Calculated properties

[r2SCAN] Cu in Fm-3m, No. 225, substitutional In-Pt pair (both on Cu sites), supercell of 108 sites, pair distance 4.41 Å, ideal sites 4.37 Å apart, 2 shared host neighbours: change in the relaxation volume on pairing = 0.1 Å³, largest displacement of a host atom = 0.10 Å, Bader charge of In = 0.43 e, shortest In-Cu distance = 2.60 Å, displacement of In off the lattice site = 0.02 Å, Bader charge of Pt = -0.74 e
[r2SCAN] Al in Fm-3m, Si-F pair (Si on Al's site and F off-centre on a vacant Al site), 108-site supercell, 2.59 Å apart, on lattice sites 2.82 Å apart, sharing no host neighbours, F beside 2 Al: change in the relaxation volume on pairing = 2.3 Å³, largest displacement of a host atom = 0.12 Å, Bader charge of Si = -1.93 e, shortest Si-Al distance = 2.57 Å, displacement of Si off the lattice site = 0.45 Å, Bader charge of F = -1.00 e
[r2SCAN] Al2Cu in I4/mcm, No. 140, H-O interstitial pair, θ-phase supercell with 96 lattice sites, H–O distance 1.04 Å, 2 shared host neighbours, 3 Al around H and 3 around O: change in the relaxation volume on pairing = 5.3 Å³, largest displacement of a host atom = 0.81 Å, Bader charge of H = 0.38 e, shortest H-Al distance = 1.97 Å, Bader charge of O = -1.64 e, shortest O-Al distance = 1.91 Å